Calculated properties

Compound & Symmetry & System & Functional & Remark & Result & experiment \\
\hline
Ti$_{2}$TcSi$_{2}$ & P4/mbm, tetragonal & (201) face & DFT (r2SCAN) & - & surface energy 2.05 J/m² & - \\
Ba$_{2}$Si$_{2}$Te & Fd$\bar{3}$m, cubic & - & DFT (r2SCAN) & - & density 3.66 g/cm³; energy above competing phases 247 meV/atom; cohesive energy 4.01 eV/atom & - \\
Mg$_{3}$WO$_{6}$ & R$\bar{3}$, rhombohedral & - & hybrid DFT (HSE06) & - & energy of formation -2.57 eV per atom & - \\
Zr$_{3}$FeN & Cmcm, orthorhombic & - & DFT (r2SCAN) & - & energy of the cheapest swap of two unlike atoms 3.05 eV & - \\
InAlSiTe4 & I222 & - & r2SCAN+rVV10 & - & density 4.90 g/cm³; energy above competing phases 91 meV/atom; cohesive energy 3.32 eV/atom & - \\
Mn$_{2}$P & Pnma, orthorhombic & - & DFT (r2SCAN) & - & bulk modulus 187 GPa & - \\
Sr$_{5}$NiBi$_{2}$ & Pbam, orthorhombic & - & r2SCAN+rVV10 & - & shear modulus 20 GPa; Young's modulus 49 GPa & - \\
Ta$_{6}$Ni$_{11}$CuHg$_{2}$ & P4mm, tetragonal & - & DFT (r2SCAN) & the magnetic order is undecided & net moment 0.02 μB per atom & - \\
half-Heusler HfPtSn & - & neutral tin vacancy (V$_{\mathrm{Sn}}$), Sn-rich & DFT (r2SCAN) & - & defect formation energy 4.78 eV & - \\
Al$_{3}$AsP$_{2}$ & Cmc2$_{1}$, orthorhombic & (010) face & r2SCAN+rVV10 & - & surface energy 0.98 J/m² & - \\
KTl$_{3}$Cr$_{2}$V$_{2}$Cl$_{10}$F$_{2}$ & P1, triclinic & - & hybrid DFT (HSE06) & - & calculated least direct gap 2.86 eV; calculated band gap with spin-orbit coupling 2.49 eV & - \\
BeMoO$_{4}$ & I$\bar{4}$, tetragonal & - & hybrid DFT (HSE06) & - & calculated least direct gap 5.67 eV; calculated band gap with spin-orbit coupling 5.52 eV & - \\
La$_{37}$Ga$_{36}$ & Immm, orthorhombic & - & r2SCAN+rVV10 & - & energy of formation -0.64 eV per atom & - \\
SrAl$_{2}$O$_{4}$ & Pnma, orthorhombic & - & DFT (r2SCAN) & - & energy of formation -3.17 eV per atom & SrAl2O4 (SOL-A): formation enthalpy = -559.4 kcal/mol, or -3.465 eV/atom (298 K) \\
Sc$_{2}$Hf$_{3}$Co$_{3}$Cu$_{2}$Sn$_{2}$Sb$_{3}$ & R3m, rhombohedral & (11$\bar{2}$0) face, no spin & DFT (r2SCAN) & - & ionization potential 4.15 eV & - \\
Nb$_{2}$MoO$_{3}$ & P4/mmm, tetragonal & - & DFT (PBEsol) & - & energy of formation -1.86 eV per atom & - \\